Computed values

DFT-PBEsol gives Al diffusion along the Rh(111)/Ti-terminated TiN(111) coincidence interface (16:13 supercell match, relative rotation 13.9°, with the strain (-0.4% and -0.4%) applied to TiN) (remark: the same calculation in r2SCAN missed its lab check; an idealized interface) an energy of the substitutional Al above the most stable state of Al there of 0.00 eV.